DFT results

KReF5 (space group C2/c)
functional: r²SCAN
K 3p PDOS per atom integrated over occupied states: 6.0
occupied K 3p band centre relative to the VBM: -12.46 eV
Re 5d PDOS per atom integrated over occupied states: 4.3
occupied Re 5d band centre relative to the VBM: -3.77 eV
F 2p PDOS per atom integrated over occupied states: 5.6
occupied F 2p band centre relative to the VBM: -5.36 eV

CaNi3(CO3)4 (space group R32)
functional: r²SCAN+U
Ni 3d PDOS per atom integrated over occupied states: 8.2
occupied Ni 3d band centre relative to the VBM: -2.64 eV
C 2p PDOS per atom integrated over occupied states: 1.4
occupied C 2p band centre relative to the VBM: -6.71 eV
O 2p PDOS per atom integrated over occupied states: 4.9
occupied O 2p band centre relative to the VBM: -3.86 eV

NiRhAs (space group P4/nmm)
functional: r²SCAN
Ni 3d PDOS per atom integrated over occupied states: 8.9
occupied Ni 3d band centre relative to E_F: -2.32 eV
Rh 4d PDOS per atom integrated over occupied states: 8.3
occupied Rh 4d band centre relative to E_F: -2.71 eV
As 4s PDOS per atom integrated over occupied states: 1.6
occupied As 4s band centre relative to E_F: -13.00 eV

LaRh4B4 (space group P4_2/n)
functional: r²SCAN
La 5d PDOS per atom integrated over occupied states: 2.0
occupied La 5d band centre relative to E_F: -3.30 eV
La 4f PDOS per atom integrated over occupied states: 0.2
occupied La 4f band centre relative to E_F: -2.38 eV
Rh 4d PDOS per atom integrated over occupied states: 8.1
occupied Rh 4d band centre relative to E_F: -3.53 eV

Ba2ScAsO6 (space group Fm-3m)
functional: r²SCAN
As 4p PDOS per atom integrated over occupied states: 1.2
occupied As 4p band centre relative to the VBM: -5.07 eV
O 2p PDOS per atom integrated over occupied states: 5.1
occupied O 2p band centre relative to the VBM: -2.03 eV

BaZnSn2S6 (space group C2/c)
functional: r²SCAN+rVV10
Sn 5p PDOS per atom integrated over occupied states: 1.9
S 3p PDOS per atom integrated over occupied states: 4.8
occupied S 3p band centre relative to the VBM: -2.15 eV

NbPd14Au (space group P4/mmm)
functional: r²SCAN
Nb 4d PDOS per atom integrated over occupied states: 3.8
occupied Nb 4d band centre relative to E_F: -3.37 eV
Pd 4d PDOS per atom integrated over occupied states: 9.3
occupied Pd 4d band centre relative to E_F: -2.57 eV
Au 5d PDOS per atom integrated over occupied states: 9.7
occupied Au 5d band centre relative to E_F: -4.24 eV

ScMg2Ag6 (space group C2/c)
functional: r²SCAN
Sc 3d PDOS per atom integrated over occupied states: 1.9
occupied Sc 3d band centre relative to E_F: -2.06 eV
Ag 4d PDOS per atom integrated over occupied states: 9.8
occupied Ag 4d band centre relative to E_F: -5.26 eV

GaAl2Te3 (space group C2/m)
functional: r²SCAN+rVV10
Ga 4s PDOS per atom integrated over occupied states: 1.2
occupied Ga 4s band centre relative to the VBM: -6.17 eV
Ga 4p PDOS per atom integrated over occupied states: 1.9
Al 3p PDOS per atom integrated over occupied states: 1.9
Te 5s PDOS per atom integrated over occupied states: 1.7
occupied Te 5s band centre relative to the VBM: -11.17 eV

Ba2ZnBiAs (space group Cmc2_1)
functional: r²SCAN+rVV10
Bi 6p PDOS per atom integrated over occupied states: 4.8
occupied Bi 6p band centre relative to E_F: -1.64 eV
As 4s PDOS per atom integrated over occupied states: 1.8
occupied As 4s band centre relative to E_F: -10.32 eV
As 4p PDOS per atom integrated over occupied states: 4.8
occupied As 4p band centre relative to E_F: -2.12 eV

Bi2NiTiO6 (space group R3)
functional: r²SCAN+U
Bi 6s PDOS per atom integrated over occupied states: 1.8
occupied Bi 6s band centre relative to the VBM: -8.33 eV
Bi 6p PDOS per atom integrated over occupied states: 1.3
occupied Bi 6p band centre relative to the VBM: -3.82 eV
Ni 3d PDOS per atom integrated over occupied states: 8.2
occupied Ni 3d band centre relative to the VBM: -2.69 eV

Hf6CuZn5 (space group Immm)
functional: r²SCAN
Hf 5d PDOS per atom integrated over occupied states: 3.5
occupied Hf 5d band centre relative to E_F: -1.90 eV
Cu 3d PDOS per atom integrated over occupied states: 9.6
occupied Cu 3d band centre relative to E_F: -3.17 eV
Zn 3d PDOS per atom integrated over occupied states: 9.9
occupied Zn 3d band centre relative to E_F: -7.34 eV

Heusler Pd2TiIn
functional: r²SCAN
Pd 4d PDOS per atom integrated over occupied states: 9.3
occupied Pd 4d band centre relative to E_F: -3.59 eV
Ti 3d PDOS per atom integrated over occupied states: 2.7
occupied Ti 3d band centre relative to E_F: -2.12 eV
In 5s PDOS per atom integrated over occupied states: 1.1
occupied In 5s band centre relative to E_F: -6.56 eV

eta-MgZn2 (space group P6_3/mmc)
functional: r²SCAN
Zn 3d PDOS per atom integrated over occupied states: 10
occupied Zn 3d band centre relative to E_F: -7.96 eV

Pb(SeO3)2 (space group P2_1/c)
functional: r²SCAN
O 2p PDOS per atom integrated over occupied states: 4.8
occupied O 2p band centre relative to the VBM: -2.43 eV

TlNbOCl4 (space group Pbca)
functional: r²SCAN+rVV10
Tl 6s PDOS per atom integrated over occupied states: 2.0
occupied Tl 6s band centre relative to the VBM: -2.67 eV
Tl 6p PDOS per atom integrated over occupied states: 0.5
occupied Tl 6p band centre relative to the VBM: -2.21 eV
Nb 4d PDOS per atom integrated over occupied states: 2.8
occupied Nb 4d band centre relative to the VBM: -3.47 eV

Y2RhPt (space group P4/mmm)
functional: r²SCAN
Y 4d PDOS per atom integrated over occupied states: 2.0
occupied Y 4d band centre relative to E_F: -2.84 eV
Rh 4d PDOS per atom integrated over occupied states: 8.4
occupied Rh 4d band centre relative to E_F: -2.41 eV
Pt 5d PDOS per atom integrated over occupied states: 9.0
occupied Pt 5d band centre relative to E_F: -3.67 eV

GdCu3(OH)6Cl3 (space group P-3m1)
functional: r²SCAN+U
O 2p PDOS per atom integrated over occupied states: 5.1
occupied O 2p band centre relative to the VBM: -3.74 eV
H 1s PDOS per atom integrated over occupied states: 0.3
occupied H 1s band centre relative to the VBM: -5.99 eV
Cl 3p PDOS per atom integrated over occupied states: 5.6
occupied Cl 3p band centre relative to the VBM: -0.99 eV

BaPt4In (space group F-43m)
functional: r²SCAN
In 5p PDOS per atom integrated over occupied states: 1.7
occupied In 5p band centre relative to E_F: -3.76 eV

La8RhCu2 (space group C2/m)
functional: r²SCAN
La 5d PDOS per atom integrated over occupied states: 2.3
occupied La 5d band centre relative to E_F: -1.32 eV
La 4f PDOS per atom integrated over occupied states: 0.1
occupied La 4f band centre relative to E_F: -1.18 eV
Rh 4d PDOS per atom integrated over occupied states: 8.3
occupied Rh 4d band centre relative to E_F: -2.47 eV

ZrCo2Ni (space group Cmcm)
functional: r²SCAN
Zr 4d PDOS per atom integrated over occupied states: 3.3
occupied Zr 4d band centre relative to E_F: -2.72 eV
Co 3d PDOS per atom integrated over occupied states: 7.8
occupied Co 3d band centre relative to E_F: -2.28 eV
Ni 3d PDOS per atom integrated over occupied states: 8.8
occupied Ni 3d band centre relative to E_F: -2.10 eV

BaSi6 (space group Im-3m)
functional: r²SCAN
Ba 5p PDOS per atom integrated over occupied states: 6.0
occupied Ba 5p band centre relative to E_F: -14.87 eV
Si 3p PDOS per atom integrated over occupied states: 2.9
occupied Si 3p band centre relative to E_F: -4.52 eV

GdVB4 (space group Pbam)
functional: r²SCAN
Gd 5d PDOS per atom integrated over occupied states: 2.2
occupied Gd 5d band centre relative to E_F: -3.56 eV
Gd 4f PDOS per atom integrated over occupied states: 7.0
occupied Gd 4f band centre relative to E_F: -4.05 eV
V 3d PDOS per atom integrated over occupied states: 3.7
occupied V 3d band centre relative to E_F: -2.14 eV

LaAg4Zn8 (space group I4/mmm)
functional: r²SCAN
La 5d PDOS per atom integrated over occupied states: 3.0
occupied La 5d band centre relative to E_F: -1.89 eV
La 4f PDOS per atom integrated over occupied states: 0.1
occupied La 4f band centre relative to E_F: -1.95 eV
Ag 4d PDOS per atom integrated over occupied states: 9.8
occupied Ag 4d band centre relative to E_F: -5.33 eV

ScRh3Ga2 (space group P-3m1)
functional: r²SCAN
Sc 3d PDOS per atom integrated over occupied states: 1.8
occupied Sc 3d band centre relative to E_F: -3.39 eV
Rh 4d PDOS per atom integrated over occupied states: 8.4
occupied Rh 4d band centre relative to E_F: -3.18 eV
Ga 4s PDOS per atom integrated over occupied states: 1.1
occupied Ga 4s band centre relative to E_F: -7.86 eV

BiSc2MoO8 (space group Cmmm)
functional: r²SCAN
Bi 6s PDOS per atom integrated over occupied states: 1.4
occupied Bi 6s band centre relative to E_F: -8.80 eV
Bi 6p PDOS per atom integrated over occupied states: 1.1
occupied Bi 6p band centre relative to E_F: -5.07 eV
Sc 3d PDOS per atom integrated over occupied states: 1.1
occupied Sc 3d band centre relative to E_F: -3.66 eV

Eu(NH3)2Cl2 (space group C2/m)
functional: r²SCAN+rVV10
H 1s PDOS per atom integrated over occupied states: 0.5
occupied H 1s band centre relative to the VBM: -9.89 eV
Cl 3p PDOS per atom integrated over occupied states: 5.5
occupied Cl 3p band centre relative to the VBM: -5.51 eV

TaVGaC (space group P6_3mc)
functional: r²SCAN
Ta 5d PDOS per atom integrated over occupied states: 3.9
occupied Ta 5d band centre relative to E_F: -3.59 eV
V 3d PDOS per atom integrated over occupied states: 3.9
occupied V 3d band centre relative to E_F: -2.67 eV
Ga 4s PDOS per atom integrated over occupied states: 1.1
occupied Ga 4s band centre relative to E_F: -6.69 eV

La3In4Ga2 (space group C2/m)
functional: r²SCAN
La 5d PDOS per atom integrated over occupied states: 2.0
occupied La 5d band centre relative to E_F: -1.65 eV
La 4f PDOS per atom integrated over occupied states: 0.1
occupied La 4f band centre relative to E_F: -1.26 eV
In 5s PDOS per atom integrated over occupied states: 1.0
occupied In 5s band centre relative to E_F: -5.94 eV

Cs2CaPuBr6 (space group Fm-3m)
functional: r²SCAN+U
Cs 5p PDOS per atom integrated over occupied states: 6.0
occupied Cs 5p band centre relative to the VBM: -10.85 eV
Pu 6d PDOS per atom integrated over occupied states: 1.1
occupied Pu 6d band centre relative to the VBM: -5.43 eV
Pu 5f PDOS per atom integrated over occupied states: 6.0
occupied Pu 5f band centre relative to the VBM: -0.35 eV

La5ZnTe4 (space group I4/m)
functional: r²SCAN+rVV10
Te 5s PDOS per atom integrated over occupied states: 1.6
occupied Te 5s band centre relative to E_F: -12.02 eV
Te 5p PDOS per atom integrated over occupied states: 4.4
occupied Te 5p band centre relative to E_F: -3.76 eV

Cu2TaGe (space group P4/mmm)
functional: r²SCAN
Cu 3d PDOS per atom integrated over occupied states: 9.7
occupied Cu 3d band centre relative to E_F: -3.35 eV
Ta 5d PDOS per atom integrated over occupied states: 4.4
occupied Ta 5d band centre relative to E_F: -2.88 eV
Ge 4s PDOS per atom integrated over occupied states: 1.4
occupied Ge 4s band centre relative to E_F: -9.73 eV